Computed values

* C2 Ni1 Sc1 [P4/nmm], at the r2SCAN equilibrium geometry: r2SCAN + Boltzmann transport with a constant relaxation time (remark: this method missed its lab check on Hall coefficients for a constant mean free path; the mean Hall coefficient's sign depends on the scattering that is assumed) low-field ordinary Hall constant at 295 K for a field applied along the a direction (positive if hole-like) 0.784 ×10⁻¹⁰ m³/C, ordinary weak-field Hall coefficient at 295 K with the field along the c axis (negative for electron-like carriers) 1.33 ×10⁻¹⁰ m³/C, directionally averaged low-field Hall coefficient R_0 at T = 295 K 0.966 ×10⁻¹⁰ m³/C